Calculated properties

The reaction Si-CH3 + H2S → Si-SH + CH4 of one molecule with one Si-CH3 bond in OSG (SiCOH) with two methyl groups per three Si atoms (modeled as Si$_{27}$C$_{18}$O$_{45}$H$_{54}$) (TS at a single typical site (before reaction: bond length 1.83 Å, Si under attack with 3 O and 1 C neighbors, departing C with 3 H and 1 Si at 109°, 110° and 113° to the bond)) was studied in r2SCAN+rVV10 (remark: the glass is a bond-switching model; other bonds change too), where its attacked-Si Bader charge equals 3.14 e, its Bader charge of the leaving carbon equals -0.59 e, its Bader charge q of the S from the incoming molecule equals -0.47 e and its Bader charge of the transferred hydrogen equals 0.15 e.
Within r2SCAN+rVV10, the reaction Si-O + H2 → Si-H + H-O of one molecule with one Si-O bond in vitreous SiO$_{2}$ (product of attack on Si with 4 O ligands, at one bond of length 1.65 Å selected for a low TS, leaving O attached to 2 Si at 157° relative to the bond) (remark: a learned potential made the glass) is found to have an attacked-Si Bader charge of 3.12 e, a Bader charge of the leaving oxygen of -1.49 e, a Bader charge of the molecule's attacking hydrogen of -0.65 e and a Bader charge of the transferred hydrogen of 0.67 e.
The reaction Si-O + HF → Si-F + H-O of one molecule with one Si-O bond in vitreous Al$_{2}$SiO$_{5}$ (at one 1.7 Å bond picked as typical, with the attacked Si bonded to 4 O, and the leaving O to 2 Si and 1 Al at angles of 92° and 139° to the bond, in the product) was studied in r2SCAN+rVV10 (remark: a learned potential made the glass; other bonds change too), where its attacked-Si Bader charge equals 3.24 e, its Bader charge of the leaving oxygen equals -1.53 e, its Bader charge q of the F from the incoming molecule equals -0.88 e and its Bader charge of the transferred hydrogen equals 0.68 e.
The reaction Si-O + HBr → Si-Br + H-O of one molecule with one Si-O bond in carbon-bridged OSG (SiCOH) with bridging CH$_{2}$:O = 1:3 (model Si$_{32}$C$_{16}$O$_{48}$H$_{32}$) (at the TS for cleavage of one typical Si–O bond (length 1.62 Å, Si–O–Si angle 144°, Si center bound to 4 O, departing O to 2 Si)) was studied in r2SCAN+rVV10 (remark: the glass is a bond-switching model; the attacked bond doesn't fully break), where its attacked-Si Bader charge equals 3.16 e, its Bader charge of the leaving oxygen equals -1.51 e, its Bader charge q of the Br from the incoming molecule equals -0.69 e and its Bader charge of the transferred hydrogen equals 0.66 e.
Within r2SCAN+rVV10, the reaction Si-H + HBr → Si-Br + H2 of one molecule with one Si-H bond in non-crystalline SiCN hydrogenated to 39 at.% H (cell formula Si$_{36}$N$_{22}$C$_{28}$H$_{54}$) (at one 1.5 Å bond picked for a low transition state, with the attacked Si bonded to 1 H, 1 N and 2 C, and the leaving H to 1 Si, before the molecule comes) (remark: the glass is a bond-switching model) is found to have an attacked-Si Bader charge of 2.83 e and a Bader charge of the leaving hydrogen of -0.68 e.
Within r2SCAN+rVV10, the reaction Si-CH3 + H2 → Si-H + CH4 of one molecule with one Si-CH3 bond in carbon-doped oxide (SiCOH) with one CH3 for every three Si (amorphous Si$_{30}$C$_{10}$O$_{55}$H$_{30}$ model) (TS at a single typical site (before reaction: bond length 1.83 Å, Si under attack with 3 O and 1 C neighbors, departing C with 3 H and 1 Si at 110°, 111° and 112° to the bond)) (remark: the glass is a bond-switching model; other bonds change too) is found to have an attacked-Si Bader charge of 3.20 e, a Bader charge of the leaving carbon of -0.51 e, a Bader charge of the molecule's attacking hydrogen of -0.52 e and a Bader charge of the transferred hydrogen of 0.12 e.
The reaction Si-O + H2O → Si-OH + H-O of one molecule with one Si-O bond in vitreous ZrSiO$_{4}$ (at one 1.67 Å bond picked for a low transition state, with the attacked Si bonded to 4 O, and the leaving O to 1 Si and 2 Zr at angles of 98° and 105° to the bond, with the molecule beside it, before it reacts) was studied in r2SCAN+rVV10 (remark: a learned potential made the glass; other bonds change too), where its attacked-Si Bader charge equals 3.22 e, its Bader charge of the leaving oxygen equals -1.48 e, its Bader charge q of the O from the incoming molecule equals -1.35 e and its Bader charge of the transferred hydrogen equals 0.67 e.
The reaction Si-N + H2O → Si-OH + H-N of one molecule with one Si-N bond in silicon-rich hydrogenated amorphous silicon nitride (SiN:H) with 13% H (modelled as Si52N56H16) (at one 1.78 Å bond picked for a low transition state, with the attacked Si bonded to 3 N and 1 Si, and the leaving N to 3 Si at angles of 103° and 113° to the bond, with the molecule beside it, before it reacts) was studied in r2SCAN+rVV10 (remark: the glass is a bond-switching model), where its attacked-Si Bader charge equals 2.78 e, its Bader charge of the leaving nitrogen equals -2.28 e, its Bader charge q of the O from the incoming molecule equals -1.31 e and its Bader charge of the transferred hydrogen equals 0.64 e.
Within r2SCAN+rVV10, the reaction Si-H + H2 → Si-H + H2 of one molecule with one Si-H bond in H$_{12}$Si$_{108}$ model of a-Si:H with 10% H (at one 1.5 Å bond picked for a low product, with the attacked Si bonded to 1 H and 3 Si, and the leaving H to 1 Si, at the transition state) (remark: a learned potential made the glass; other bonds change too) is found to have an attacked-Si Bader charge of 0.77 e, a Bader charge of the leaving hydrogen of -0.48 e, a Bader charge of the molecule's attacking hydrogen of -0.32 e and a Bader charge of the transferred hydrogen of 0.06 e.
Within r2SCAN+rVV10, the reaction Si-CH3 + H2 → Si-H + CH4 of one molecule with one Si-CH3 bond in hydrogenated a-SiC containing 42 atom % H (Si$_{40}$C$_{44}$H$_{60}$ supercell) (at one 1.86 Å bond picked as typical, with the attacked Si bonded to 4 C, and the leaving C to 3 H and 1 Si at angles of 107°, 113° and 114° to the bond, with the molecule beside it, before it reacts) (remark: the glass is a bond-switching model) is found to have an attacked-Si Bader charge of 2.75 e, a Bader charge of the leaving carbon of -0.72 e, a Bader charge of the molecule's attacking hydrogen of 0.00 e and a Bader charge of the transferred hydrogen of -0.01 e.
Within r2SCAN+rVV10, the reaction Si-O + NH3 → Si-NH2 + H-O of one molecule with one Si-O bond in amorphous SiOCN with 11% H (modelled as Si40O40N18C10H14) (at one 1.64 Å bond picked as typical, with the attacked Si bonded to 4 O, and the leaving O to 2 Si at an angle of 114° to the bond, with the molecule beside it, before it reacts) (remark: the glass is a bond-switching model) is found to have an attacked-Si Bader charge of 3.26 e, a Bader charge of the leaving oxygen of -1.63 e, a Bader charge q of the N from the incoming molecule of -1.35 e and a Bader charge of the transferred hydrogen of 0.44 e.
Within r2SCAN+rVV10, the reaction Si-O + NH3 → Si-NH2 + H-O of one molecule with one Si-O bond in amorphous Si2N2O (at one 1.63 Å bond picked for a low transition state, with the attacked Si bonded to 3 O and 1 N, and the leaving O to 2 Si at an angle of 120° to the bond, at the transition state) (remark: a learned potential made the glass; the attacked bond doesn't fully break) is found to have an attacked-Si Bader charge of 3.18 e, a Bader charge of the leaving oxygen of -1.55 e, a Bader charge q of the N from the incoming molecule of -1.55 e and a Bader charge of the transferred hydrogen of 0.61 e.
The reaction Si-H + HBr → Si-Br + H2 of one molecule with one Si-H bond in hydrogenated amorphous silicon nitride (SiN:H) with 20% H (modelled as Si44N62H26) (at one 1.47 Å bond picked as typical, with the attacked Si bonded to 1 H and 3 N, and the leaving H to 1 Si, in the product) was studied in r2SCAN+rVV10 (remark: the glass is a bond-switching model), where its attacked-Si Bader charge equals 2.97 e and its Bader charge q of the Br from the incoming molecule equals -0.70 e.
The reaction Si-F + H2 → Si-H + HF of one molecule with one Si-F bond in fluorosilicate glass (SiOF) with 7 atomic percent fluorine (model composition Si$_{36}$F$_{8}$O$_{68}$) (at one 1.59 Å bond picked for a low transition state, with the attacked Si bonded to F at 1.59, O at 1.60, O at 1.60 and O at 1.62 Å, and the leaving F to 1 Si, in the product) was studied in r2SCAN+rVV10 (remark: the glass is a bond-switching model), where its attacked-Si Bader charge equals 3.12 e and its Bader charge of the molecule's attacking hydrogen equals -0.65 e.
Within r2SCAN+rVV10, the reaction Si-O + H2O → Si-OH + H-O of one molecule with one Si-O bond in amorphous Si-O-C network in which 9% of the atoms are C and none are H (model stoichiometry Si$_{42}$C$_{10}$O$_{64}$) (at the TS for cleavage of one typical Si–O bond (length 1.61 Å, Si–O–Si angle 129°, Si center bound to 4 O, departing O to 2 Si)) (remark: the glass is a bond-switching model; the attacked bond doesn't fully break) is found to have an attacked-Si Bader charge of 3.27 e, a Bader charge of the leaving oxygen of -1.53 e, a Bader charge q of the O from the incoming molecule of -1.38 e and a Bader charge of the transferred hydrogen of 0.65 e.
The reaction Si-N + NH3 → Si-NH2 + H-N of one molecule with one Si-N bond in amorphous Si3N4 (at one 1.65 Å bond picked for a low transition state and for a low product, with the attacked Si bonded to 4 N, and the leaving N to 3 Si at angles of 118° and 132° to the bond, with the molecule beside it, before it reacts) was studied in r2SCAN+rVV10 (remark: a learned potential made the glass), where its attacked-Si Bader charge equals 3.10 e, its Bader charge of the leaving nitrogen equals -2.32 e, its Bader charge q of the N from the incoming molecule equals -1.50 e and its Bader charge of the transferred hydrogen equals 0.42 e.
The reaction Si-O + NH3 → Si-NH2 + H-O of one molecule with one Si-O bond in amorphous Si4O5N2 (at one 1.61 Å bond picked as typical, with the attacked Si bonded to 3 O and 1 N, and the leaving O to 2 Si at an angle of 149° to the bond, at the transition state) was studied in r2SCAN+rVV10 (remark: a learned potential made the glass), where its attacked-Si Bader charge equals 3.19 e, its Bader charge of the leaving oxygen equals -1.50 e, its Bader charge q of the N from the incoming molecule equals -1.57 e and its Bader charge of the transferred hydrogen equals 0.66 e.
The reaction Si-O + HF → Si-F + H-O of one molecule with one Si-O bond in vitreous MgSiO$_{3}$ (at one 1.62 Å bond picked as typical, with the attacked Si bonded to 4 O, and the leaving O to 1 Si and 2 Mg at angles of 98° and 130° to the bond, before the molecule comes) was studied in r2SCAN+rVV10 (remark: a learned potential made the glass), where its attacked-Si Bader charge equals 3.22 e and its Bader charge of the leaving oxygen equals -1.63 e.
The reaction Si-CH3 + H2 → Si-H + CH4 of one molecule with one Si-CH3 bond in organosilicate glass (SiCOH) with one methyl group to each Si (modelled as Si22C22O33H66) (at one 1.86 Å bond picked for a low transition state, with the attacked Si bonded to 2 O and 2 C, and the leaving C to 3 H and 1 Si at angles of 110°, 111° and 112° to the bond, before the molecule comes) was studied in r2SCAN+rVV10 (remark: the glass is a bond-switching model), where its attacked-Si Bader charge equals 3.04 e and its Bader charge of the leaving carbon equals -0.75 e.
Within r2SCAN+rVV10, the reaction Si-C + H2O → Si-OH + H-C of one molecule with one Si-C bond in amorphous SiBCN with 8 at.% H (Si$_{28}$B$_{24}$N$_{54}$C$_{8}$H$_{10}$ model) (at one 1.97 Å bond picked for a low product, with the attacked Si bonded to 3 N and 1 C, and the leaving C to 4 Si at angles of 94°, 115° and 116° to the bond, in the product) (remark: the glass is a bond-switching model; other bonds change too; the molecule splits at another bond first) is found to have an attacked-Si Bader charge of 3.08 e, a Bader charge of the leaving carbon of -2.09 e, a Bader charge q of the O from the incoming molecule of -1.50 e and a Bader charge of the transferred hydrogen of 0.04 e.
Within r2SCAN+rVV10, the reaction Si-O + HF → Si-F + H-O of one molecule with one Si-O bond in Si$_{28}$B$_{6}$P$_{4}$O$_{75}$ model of BPSG with three B and two P for every 14 Si (before the molecule approaches to attack Si with 4 O neighbours, at one 1.63 Å bond chosen for a low-lying transition state, the departing O joined to 2 Si at 126° to the bond) (remark: the glass is a bond-switching model) is found to have an attacked-Si Bader charge of 3.27 e and a Bader charge of the leaving oxygen of -1.62 e.
Within r2SCAN+rVV10, the reaction Si-O + H2 → Si-H + H-O of one molecule with one Si-O bond in amorphous SiO$_{2}$ with one OH group per six Si atoms (Si$_{36}$O$_{75}$H$_{6}$ model) (at one typical 1.61 Å bond of the attacked SiO4 unit, leaving O shared by 2 Si with a bond angle of 134°, molecule adjacent prior to reaction) (remark: the glass is a bond-switching model) is found to have an attacked-Si Bader charge of 3.27 e, a Bader charge of the leaving oxygen of -1.63 e, a Bader charge of the molecule's attacking hydrogen of 0.03 e and a Bader charge of the transferred hydrogen of -0.02 e.
Within r2SCAN+rVV10, the reaction Si-H + HF → Si-F + H2 of one molecule with one Si-H bond in non-crystalline SiCN hydrogenated to 21 at.% H (cell formula Si$_{46}$N$_{32}$C$_{26}$H$_{28}$) (at one 1.49 Å bond picked for a low transition state, with the attacked Si bonded to 1 H, 1 N and 2 C, and the leaving H to 1 Si, in the product) (remark: the glass is a bond-switching model; other bonds change too) is found to have an attacked-Si Bader charge of 2.96 e and a Bader charge q of the F from the incoming molecule of -0.88 e.
The reaction Si-Si + HF → Si-F + H-Si of one molecule with one Si-Si bond in amorphous Si$_{44}$O$_{66}$ (SiOₓ, x = 1.5) (at one 2.32 Å bond picked as typical, with the attacked Si bonded to 3 O and 1 Si, and the leaving Si to 2 O and 2 Si at angles of 97°, 109° and 130° to the bond, before the molecule comes) was studied in r2SCAN+rVV10 (remark: the glass is a bond-switching model), where its attacked-Si Bader charge equals 2.40 e and its Bader charge of the leaving silicon equals 1.58 e.